{"formula": "bare TiN (100) substrate", "case": "surface Ti atom (bonded to 5 N, and to F of the adsorbate; 0.1 Å above the adsorbate-free surface's top heavy atom; one of 2 alike) beside reacted XeF2 (split into Xe (on Ti) and 2 × F (on Ti)), at a coverage of 0.86/nm²", "xc": "RPBE ΔSCF on r²SCAN+rVV10 geometries", "remark": "its lab check passed, but had no case like this; its calibration, in a metal, may not carry over; other products may be lower", "binding energy of the Ti 2p3/2 photoemission line (zero at the Fermi level, calibrated using one measured line) [eV]": 455.57}